Within DFT (r2SCAN), monoclinic Sr2ZrSnO6 (Pm) is found to have a lowest optical phonon at the zone centre (negative if imaginary) of 56.79 cm⁻¹.

Within DFT (r2SCAN), cubic La3ScS (Pm-3m) is found to have a lowest optical phonon at the zone centre (negative if imaginary) of 58.82 cm⁻¹.

Within PET-OMat-S+D3(BJ) (machine-learned potential), orthorhombic MgSn2O5 (Cmcm) is found to have a volume of 13 Å³ per atom.

cubic Ca2PdAu (Fm-3m) (-0.5% (110) biaxial strain) was studied in WC, where its theoretical band gap equals 0.0 eV.

rhombohedral ordered Mg0.25Cd0.5Zn0.25S (R3m) was studied in DFT (PBEsol), where its volume equals 23 Å³ per atom.

Within MS0, rhombohedral PbRhCl6 (R-3m) is found to have a volume of 32 Å³ per atom.

triclinic ordered Hf0.5Ti0.5SSe (P1) was studied in DFT-LDA, where its volume equals 21 Å³ per atom.

monoclinic ordered In0.2Ga0.8Sb0.2P0.8 (Cm) was studied in PET-MAD-S 1.6+D3(BJ) (machine-learned potential), where its longitudinal speed of sound in a polycrystal equals 5.164 km/s, its transverse speed of sound in a polycrystal equals 2.958 km/s and its elastic Debye temperature equals 346.8 K.

Within hybrid DFT (HSE06), tetragonal ZrMoN (P4/nmm) (uniaxial strain ε = -0.5% along [110]) is found to have a theoretical band gap of 0.0 eV.

Within rev-vdW-DF2, hexagonal Sc2AsSe (P63/mmc) (remark: doubtful: it includes the strain energy of another functional's geometry) is found to have an energy of formation of -1.6 eV per atom.

trigonal ordered GaTe0.75Se0.25 (P3m1) was studied in DFT-LDA (remark: doubtful: the gap is so narrow that the bands may be crossed or inverted), where its theoretical smallest direct gap equals 0.240 eV.

In8As7Sb (P-4m2) was studied in DFT (PBEsol) (remark: without LO-TO splitting), where its top optical phonon equals 217 cm⁻¹.

Within SevenNet-l3i5 (machine-learned potential), monoclinic Cu2CdSiO4 (C2/m) is found to have a volume of 12 Å³ per atom.

tetragonal HfNb2Al (P4/mmm) (lattice fixed to that of TaNb2Al) was studied in hybrid DFT (HSE06), where its theoretical band gap equals 0.0 eV.

Within DFT (PBEsol), monoclinic ordered ZnSnAs1.5Sb0.5 (C2) is found to have an energy of formation of -0.1 eV per atom.

Within PET-MAD-S 1.6 (machine-learned potential), rhombohedral Sc2ZrN2 (R-3m) is found to have an elastic constant C44 of 35.77 GPa and a Poisson's ratio (Hill average) of 0.260.

Within DFT (PBEsol), tetragonal CoPdPt2N (P4/mmm) (lattice fixed to that of CoPdNi2N) is found to have a net moment of 0.3 μB per atom.

Within LAK, cubic CdBr2 (Fm-3m) is found to have a volume of 29 Å³ per atom.

AgAuCdSiS4 (I-4) was studied in DFT-LDA (remark: doubtful: it includes the strain energy of another functional's geometry), where its energy of formation equals -0.4 eV per atom.

Within WC, hexagonal AuAlS2 (P63/mmc) is found to have a hole mass (harmonic mean over directions) of 0.619 m_e.

Within hybrid DFT (HSE06), cubic Zr3AlC (Pm-3m) (lattice fixed to that of Ti3AlC) is found to have a lowest optical phonon at the zone centre (negative if imaginary) of 209.4 cm⁻¹.

rhombohedral Al3B2P3As2 (R3m) (+0.75% (0001) biaxial strain) was studied in hybrid DFT (HSE06), where its lowest optical phonon at the zone centre (negative if imaginary) equals 70.33 cm⁻¹.

Within hybrid DFT (HSE06), tetragonal Ba2CdSe2F2 (P-4m2) is found to have a theoretical smallest direct gap of 2.895 eV.

Mg2SeTe (R-3m) (-0.8% biaxial strain in the (0001) plane) was studied in hybrid DFT (HSE06), where its theoretical smallest direct gap equals 2.073 eV.